Simulation summary

We ran r2SCAN on YNb2B6 [#191] and found that its second-order elastic constant C11 is 546 GPa, its second-order elastic constant C12 is 69.2 GPa, its second-order elastic constant C13 is 152 GPa, its second-order elastic constant C33 is 385 GPa and its second-order elastic constant C44 is 222 GPa.

When La6SbAs3P2 [#12] is calculated with HSE06, the calculated band-gap energy is 0.0 eV.

We ran r2SCAN on Ca2AuIn7 [#115] and found that its density of states at the Fermi level is 0.20 per eV per atom.

We ran r2SCAN on InGa3Sn3 [#148] and found that its average volume of indium atoms by Bader partitioning is 23.7 Å³, its average volume of gallium atoms by Bader partitioning is 20.7 Å³ and its average volume of tin atoms by Bader partitioning is 27.5 Å³.

We ran r2SCAN shifted to the HSE06 gap on CsRb2TiF7 [#127] and found that its refractive index n (λ → ∞) is 1.51, its high-frequency dielectric constant is 2.29, its index of refraction at 589 nm is 1.53, its optical anisotropy Δn in the long-wavelength limit is 0.009, its refractive-index anisotropy at 589 nm is 0.010 and its Abbe number is 64.

We ran r2SCAN on Cs3Rh2F9 [#194] and found that its energy above hull (E_hull) is 12 meV/atom, its cohesive energy is 3.88 eV per atom and its mass density is 4.65 g/cc.

When As4Se2S3 [#15] is calculated with r2SCAN+rVV10, the m_e* is 0.65 m₀.

We ran r2SCAN on NaSrB5O9 [#14] and found that its energy above hull (E_hull) is 0.0 meV/atom, its cohesive energy is 6.45 eV per atom and its mass density is 2.94 g/cc.

We ran r2SCAN on Sr2Zn7 [#166] and found that its free-carrier plasma energy without interband screening is 4.23 eV, its smallest eigenvalue of the unscreened plasma frequency tensor is 3.13 eV, its lowest plasmon energy ħω_pl is 11.29 eV, its plasmonic quality factor −ε_1/ε_2 at 633 nm is 0.86, its solar energy absorption of an opaque layer is 28 % and its visible light transmission (VLT) through a 10 nm film is 26 %.

We ran r2SCAN on SrYNi2P2 [#194] and found that its ΔE_f is -1.2 eV per atom.

When CuIn2 [#70] is calculated with r2SCAN, the ρ × λ (worst axis) is 12.5 ×10⁻¹⁶ Ω m².

We ran r2SCAN+U on CrV2O6 [#5] and found that its cell volume per atom is 13 A^3/atom.

We ran r2SCAN+rVV10 on C33H33Fe3MoO3P3 [R3] and found that its in-plane (ab) electron effective mass is 12 m₀ and its m_e*[001] is 1.6 m₀.

We ran HSE06 on K2U2TiS6 [#12] and found that its calculated min. direct gap is 0.74 eV.

When tetragonal Nb3Si is calculated with r2SCAN, the EFG V_zz (Si) is 1.85 ×10²¹ V/m² and the asymmetry parameter of the electric field gradient at Si is 0.13.

When Mg2ZrPd [#216] is calculated with r2SCAN, the average volume of magnesium atoms by Bader partitioning is 7.1 Å³, the average volume of zirconium atoms by Bader partitioning is 19.5 Å³ and the average volume of palladium atoms by Bader partitioning is 40.2 Å³.

When MgAgAu2 [#139] is calculated with r2SCAN, the bulk elastic modulus is 112 GPa.

When Y4TaN5 [#79] is calculated with HSE06, the calculated band gap including spin-orbit coupling is 0.00 eV.

When Cs2HfCl4F2 [#12] is calculated with HSE06, the calculated min. direct gap is 5.71 eV, the calculated band gap including spin-orbit coupling is 5.70 eV and the calculated minimum direct band gap with spin-orbit coupling is 5.70 eV.

We ran r2SCAN on Rh3PdGa2 [#26] and found that its first-neighbor distance r(Rh–Ga) is 2.51 angstrom and its first-neighbor distance r(Pd–Ga) is 2.57 angstrom.

We ran r2SCAN on Nb3Fe5B2 [#127] and found that its average volume of niobium atoms by Bader partitioning is 13.1 Å³, its average volume of iron atoms by Bader partitioning is 11.8 Å³ and its average volume of boron atoms by Bader partitioning is 8.5 Å³.

We ran r2SCAN on CaPtAl5 [#123] and found that its Ca 3d PDOS at E_F (states/eV/Ca atom) is 0.29, its Pt 5d PDOS at E_F (states/eV/Pt atom) is 0.14 and its Al 3p PDOS at E_F (states/eV/Al atom) is 0.20.

When ThMn2Ge2 [#139] is calculated with r2SCAN, the volume-specific absorption cross-section σ_abs/V of a small sphere in H₂O (400–700 nm) is 13 μm²/μm³ and the volume-specific absorption cross-section σ_abs/V of a small sphere in H₂O (700–1350 nm) is 4.7 μm²/μm³.

We ran r2SCAN shifted to the HSE06 gap with spin–orbit coupling on Rb3Pb2SnCl9 [#164] and found that its calculated absorption edge offset above E_g is 0.18 eV, its photon energy at which the direct absorption coefficient reaches 10 μm⁻¹ is 2.62 eV, its optical absorption coefficient for vertical transitions at a wavelength of 589 nm is 3.0 per μm and its ideal PCE at 0.5 μm absorber thickness (direct transitions only) is 27.8 %.

We ran r2SCAN+U on Na2CoGaO4 [#166] and found that its energy separation ΔE to the next valence band is 0.25 eV.

We ran r2SCAN+U on ZnAlCrO4 [#74] and found that its magnetic moment per atom is 0.0 Bohr magnetons per atom.

When SrPdCu2Ga4 [#166] is calculated with r2SCAN, the plasma frequency ω_p is 5.39 eV, the v_F,rms is 7.91 ×10⁵ m/s, the bulk resistivity × electron mean free path is 14.1 ×10⁻¹⁶ Ω m², the smallest intraband plasma frequency is 1.85 eV, the maximum plasma frequency is 6.47 eV and the ρλ product along the best axis is 9.92 ×10⁻¹⁶ Ω m².

We ran r2SCAN on ErYO2Te [P21/m] and found that its energy separation ΔE to the next valence band is 0.27 eV.

When Ba2CaBiO5 [#36] is calculated with r2SCAN, the real permittivity ε′ at 633 nm is 3.8 and the imaginary relative permittivity (2nk) at 633 nm is 0.47.

We ran r2SCAN+rVV10 on ordered Sr1.5Ca0.5NI [#8] and found that its m_e* is 0.53 m₀.

When La3AuN [#46] is calculated with r2SCAN+rVV10, the density of states at the Fermi energy including spin-orbit interaction is 0.65 per eV per atom.

We ran r2SCAN+U on NiAlTeO6 [P42nm] and found that its average volume of nickel atoms by Bader partitioning is 7.4 Å³, its average volume of aluminum atoms by Bader partitioning is 3.2 Å³, its average volume of tellurium atoms by Bader partitioning is 8.4 Å³ and its average volume of oxygen atoms by Bader partitioning is 11.7 Å³.